Computed values

Compound & Space group & System & Theory & Surface energy σ [J/m²] \\
\hline
CoCu3Ni(110) slab & I4mm & thickness t = 3.5 Å & EAM (force field) & 1.76 \\